First-principles data

1. dissociative electron attachment to gas-phase SnO(OH) yielding O⁻ and Sn(OH): r2SCAN-D4//ωB97X-D3(BJ) (remark: not checked against measurements) thermochemical onset at 0 K 2.23 eV
2. the gas-phase dissociative ionization e⁻ + TeH(NCO) → Te(NCO)⁺ + H + 2 e⁻: PBE0-D3(BJ)//ωB97X-D3(BJ) (remark: not checked against measurements) thermochemical onset at 0 K 11.17 eV
3. gas-phase dissociative electron attachment e⁻ + Hdmpd → CH3CCHC(CH2)CH3⁻ + CH3, parent molecule: 2,4-dimethyl-1,3-pentadiene: r2SCAN-D4//ωB97X-D3(BJ) (remark: not checked against measurements) thermochemical onset at 0 K 2.82 eV
4. gas-phase negative ion formation via e⁻ + CFBr₂ → CBr₂⁻ + F: ωB97M-V//ωB97X-D3(BJ) (remark: not checked against measurements) thermochemical onset at 0 K 2.36 eV
5. gas-phase dissociative electron attachment e⁻ + MoOCl(NMe2) → MoO(NMe2)⁻ + Cl: PBE0-D3(BJ)//ωB97X-D3(BJ) (remark: not checked against measurements; a ground state's spin is unsure) thermochemical onset at 0 K 3.80 eV
6. the gas-phase dissociative electron attachment e⁻ + GeFCl2 → GeCl2 + F⁻: r2SCAN-D4//ωB97X-D3(BJ) (remark: not checked against measurements) thermochemical onset at 0 K 0.05 eV
7. e + BH₂(OH) → H + BH(OH)+ + 2e (dissociative ionization, gas phase): B2GP-PLYP-D3(BJ)//ωB97X-D3(BJ) (remark: not checked against measurements) thermochemical onset at 0 K 11.27 eV
8. gas-phase dissociative ionization e⁻ + GeMeBr3 → GeBr3 + CH3⁺ + 2 e⁻: B2GP-PLYP-D3(BJ)//ωB97X-D3(BJ) (remark: not checked against measurements) thermochemical onset at 0 K 12.92 eV
9. gas-phase dissociative electron attachment e⁻ + InMe3(SMe2) → InMe2(SMe2)⁻ (as loosely held pieces) + CH3: B2GP-PLYP-D3(BJ)//ωB97X-D3(BJ) (remark: not checked against measurements) thermochemical onset at 0 K 1.75 eV
10. e + BH(AsH₃) → H + B(AsH₃)+ + 2e (dissociative ionization, gas phase): r2SCAN-D4//ωB97X-D3(BJ) (remark: not checked against measurements; a ground state's spin is unsure; a species has a lower, rearranged form; the neutral has a lower form) thermochemical onset at 0 K 10.92 eV
11. the gas-phase ion-pair formation e⁻ + SiEt(NMe2) → Si(NMe2)⁺ + C2H5⁻ + e⁻: ωB97M-V//ωB97X-D3(BJ) (remark: not checked against measurements) thermochemical onset at 0 K 9.41 eV
12. the gas-phase dissociative ionization e⁻ + SrCp2 → SrCp⁺ + Cp + 2 e⁻: ωB97M-V//ωB97X-D3(BJ) (remark: not checked against measurements) thermochemical onset at 0 K 8.68 eV
13. e + SbHBr₂ → H + SbBr₂+ + 2e (dissociative ionization, gas phase): r2SCAN-D4//ωB97X-D3(BJ) (remark: not checked against measurements) thermochemical onset at 0 K 10.58 eV
14. gas-phase dissociative electron attachment e⁻ + SiMe2(SiH3) → SiMe2 + SiH3⁻: CCSD(T)//ωB97X-D3(BJ) (remark: not checked against measurements) thermochemical onset at 0 K 0.86 eV
15. gas-phase negative ion formation via e⁻ + SiH₂F → SiHF⁻ + H: B2GP-PLYP-D3(BJ)//ωB97X-D3(BJ) (remark: not checked against measurements) thermochemical onset at 0 K 1.80 eV
16. gas-phase negative ion formation via e⁻ + HfO₂ → HfO⁻ + O: CCSD(T)//ωB97X-D3(BJ) (remark: not checked against measurements) thermochemical onset at 0 K 4.73 eV
17. gas-phase dissociative ionization e⁻ + AlPhCl2 → AlPhCl⁺ + Cl + 2 e⁻: PBE0-D3(BJ)//ωB97X-D3(BJ) (remark: not checked against measurements) thermochemical onset at 0 K 11.86 eV
18. e + RuF(CO)₂ → F + Ru(CO)₂+ + 2e (dissociative ionization, gas phase): B2GP-PLYP-D3(BJ)//ωB97X-D3(BJ) (remark: not checked against measurements) thermochemical onset at 0 K 12.39 eV
19. gas-phase ion-pair formation e⁻ + WOCl4(SMe2) → WOCl3(SMe2)⁺ + Cl⁻ + e⁻: PBE0-D3(BJ)//ωB97X-D3(BJ) (remark: not checked against measurements) thermochemical onset at 0 K 6.44 eV
20. gas-phase ion-pair formation e⁻ + EtCOOH → C2H5⁺ + HOCO⁻ + e⁻, parent molecule: propionic acid: r2SCAN-D4//ωB97X-D3(BJ) (remark: not checked against measurements) thermochemical onset at 0 K 10.71 eV
21. dissociative electron attachment to gas-phase SnF₂I yielding I⁻ and SnF₂: PBE0-D3(BJ)//ωB97X-D3(BJ) (remark: not checked against measurements) thermochemical onset at 0 K -2.30 eV
22. dissociative electron attachment to gas-phase CFClBr₂ yielding Br⁻ and CFClBr: B2GP-PLYP-D3(BJ)//ωB97X-D3(BJ) (remark: not checked against measurements) thermochemical onset at 0 K -0.79 eV
23. EI fragmentation ReI + e⁻ → I⁺ + Re + 2e⁻ in the gas phase: r2SCAN-D4//ωB97X-D3(BJ) (remark: not checked against measurements; includes a large, rough spin-orbit shift; a ground state's spin is unsure) thermochemical onset at 0 K 12.92 eV
24. process e⁻ + TiF(OH) → TiF⁻ + OH (DEA, gas phase): r2SCAN-D4//ωB97X-D3(BJ) (remark: not checked against measurements) thermochemical onset at 0 K 4.45 eV